gaseous ZrH(vinyl)3, name: hydridotrivinylzirconium | binary-encounter-Bethe (BEB) theory on Hartree-Fock orbitals with an ωB97M-V threshold (remark: not checked against measurements) | total electron ionization cross section at 10 eV: 0.148 Å² | total electron ionization cross section at 12 eV: 1.44 Å² | total electron ionization cross section at 15 eV: 4.06 Å² | total electron ionization cross section at 20 eV: 8.26 Å² | total electron ionization cross section at 30 eV: 14.2 Å² | total electron ionization cross section at 50 eV: 18.8 Å²
gaseous Zr(SiH3)4, name: tetrakis(silyl)zirconium | binary-encounter-Bethe (BEB) theory on G0W0 levels//ωB97X-D3(BJ) (remark: not checked against measurements) | total electron ionization cross section at 10 eV: 0.480 Å² | total electron ionization cross section at 12 eV: 2.06 Å² | total electron ionization cross section at 15 eV: 6.49 Å² | total electron ionization cross section at 20 eV: 13.2 Å² | total electron ionization cross section at 30 eV: 21.1 Å² | total electron ionization cross section at 50 eV: 25.2 Å²
gaseous WF4(NH2), name: amidotetrafluorotungsten | binary-encounter-Bethe (BEB) theory on G0W0 levels//ωB97X-D3(BJ) (remark: not checked against measurements) | total electron ionization cross section at 10 eV: 0.0626 Å² | total electron ionization cross section at 12 eV: 0.171 Å² | total electron ionization cross section at 15 eV: 0.561 Å² | total electron ionization cross section at 20 eV: 2.45 Å² | total electron ionization cross section at 30 eV: 6.02 Å² | total electron ionization cross section at 50 eV: 9.66 Å²
gaseous Zr(CH2tBu)Cl3, name: trichloro(neopentyl)zirconium | binary-encounter-Bethe (BEB) theory on G0W0 levels//ωB97X-D3(BJ) (remark: not checked against measurements) | total electron ionization cross section at 10 eV: 0.0239 Å² | total electron ionization cross section at 12 eV: 0.367 Å² | total electron ionization cross section at 15 eV: 3.77 Å² | total electron ionization cross section at 20 eV: 10.8 Å² | total electron ionization cross section at 30 eV: 20.3 Å² | total electron ionization cross section at 50 eV: 27.6 Å²
gaseous GaH3(PMe3), name: trihydrido(trimethylphosphine)gallium | binary-encounter-Bethe (BEB) theory on G0W0 levels//ωB97X-D3(BJ) (remark: not checked against measurements) | total electron ionization cross section at 10 eV: 0.0997 Å² | total electron ionization cross section at 12 eV: 1.11 Å² | total electron ionization cross section at 15 eV: 2.88 Å² | total electron ionization cross section at 20 eV: 6.99 Å² | total electron ionization cross section at 30 eV: 12.7 Å² | total electron ionization cross section at 50 eV: 17.0 Å²
gaseous SiH2(PH3), name: dihydrido(phosphine)silicon | binary-encounter-Bethe (BEB) theory on G0W0 levels//ωB97X-D3(BJ) (remark: not checked against measurements) | total electron ionization cross section at 10 eV: 0.699 Å² | total electron ionization cross section at 12 eV: 1.54 Å² | total electron ionization cross section at 15 eV: 3.12 Å² | total electron ionization cross section at 20 eV: 5.72 Å² | total electron ionization cross section at 30 eV: 8.77 Å² | total electron ionization cross section at 50 eV: 10.3 Å²
gaseous Sb(SiMe3)Cl2, name: dichloro(trimethylsilyl)antimony | binary-encounter-Bethe (BEB) theory on Hartree-Fock orbitals with an ωB97M-V threshold (remark: not checked against measurements) | total electron ionization cross section at 10 eV: 0.402 Å² | total electron ionization cross section at 12 eV: 0.992 Å² | total electron ionization cross section at 15 eV: 3.37 Å² | total electron ionization cross section at 20 eV: 8.76 Å² | total electron ionization cross section at 30 eV: 16.0 Å² | total electron ionization cross section at 50 eV: 21.4 Å²
gaseous InMe2(SiH3), name: dimethyl(silyl)indium | binary-encounter-Bethe (BEB) theory on G0W0 levels//ωB97X-D3(BJ) (remark: not checked against measurements) | total electron ionization cross section at 10 eV: 0.301 Å² | total electron ionization cross section at 12 eV: 1.04 Å² | total electron ionization cross section at 15 eV: 3.13 Å² | total electron ionization cross section at 20 eV: 6.99 Å² | total electron ionization cross section at 30 eV: 12.1 Å² | total electron ionization cross section at 50 eV: 15.7 Å²
gaseous PtI2, name: platinum diiodide | binary-encounter-Bethe (BEB) theory on G0W0 levels//ωB97X-D3(BJ) (remark: not checked against measurements) | total electron ionization cross section at 10 eV: 0.140 Å² | total electron ionization cross section at 12 eV: 1.91 Å² | total electron ionization cross section at 15 eV: 5.22 Å² | total electron ionization cross section at 20 eV: 9.55 Å² | total electron ionization cross section at 30 eV: 14.5 Å² | total electron ionization cross section at 50 eV: 17.5 Å²
gaseous Te(NEt2)(OH), name: (diethylamido)(hydroxo)tellurium | binary-encounter-Bethe (BEB) theory on Hartree-Fock orbitals with an ωB97M-V threshold (remark: not checked against measurements) | total electron ionization cross section at 10 eV: 0.645 Å² | total electron ionization cross section at 12 eV: 1.49 Å² | total electron ionization cross section at 15 eV: 3.19 Å² | total electron ionization cross section at 20 eV: 7.17 Å² | total electron ionization cross section at 30 eV: 13.1 Å² | total electron ionization cross section at 50 eV: 18.0 Å²
gaseous Si(CH2Ph)(OMe)3, name: (benzyl)trimethoxysilane | binary-encounter-Bethe (BEB) theory on G0W0 levels//ωB97X-D3(BJ) (remark: not checked against measurements) | total electron ionization cross section at 10 eV: 0.399 Å² | total electron ionization cross section at 12 eV: 1.46 Å² | total electron ionization cross section at 15 eV: 4.66 Å² | total electron ionization cross section at 20 eV: 11.8 Å² | total electron ionization cross section at 30 eV: 22.6 Å² | total electron ionization cross section at 50 eV: 31.8 Å²
gaseous Cu(OH), name: hydroxocopper | binary-encounter-Bethe (BEB) theory on G0W0 levels//ωB97X-D3(BJ) (remark: not checked against measurements) | total electron ionization cross section at 10 eV: 0.0733 Å² | total electron ionization cross section at 12 eV: 0.418 Å² | total electron ionization cross section at 15 eV: 1.13 Å² | total electron ionization cross section at 20 eV: 2.27 Å² | total electron ionization cross section at 30 eV: 3.80 Å² | total electron ionization cross section at 50 eV: 5.38 Å²